We ran DFT-r2SCAN on Gd3 N1 Se3 (#62) and found that its formation energy is -2.09 eV per atom.